When the initial uptake of tricarbonyl(trimethylenemethane)ruthenium after the inhibitor pyrrole (100 Pa; a layer with a one-molecule gap in each cell wherever it stays) on bare TiN(100) against amorphous SiO2 terminated by 4.1 OH per nm² (under 10 Pa of precursor) is calculated with transition-state theory on r2SCAN+rVV10 (no better than guessing on published processes) (remark: this method missed its lab check on sticking probabilities; first steps on ideal surfaces, not a film's selectivity; one patch of a glass that a learned potential made; the limits are for a further step that takes 1 s or no time; the reference surface relaxed to a lower form; the slab has a lower form; this approach missed its lab check on selectivity; uptake on SiO2 is rough; uptake on TiN(100) is rough), the lower bound of log10 of the TiN(100)-to-SiO2 uptake-rate ratio at 150 °C is -3.3, the lower bound of log10 of the TiN(100)-to-SiO2 uptake-rate ratio at 250 °C is -2.5, the lower bound of log10 of the TiN(100)-to-SiO2 uptake-rate ratio at 350 °C is -1.9, the log10(r_TiN(100)/r_SiO2) upper bound (150 °C) is 7.6, the log10(r_TiN(100)/r_SiO2) upper bound (250 °C) is 3.6 and the log10(r_TiN(100)/r_SiO2) upper bound (350 °C) is 5.3.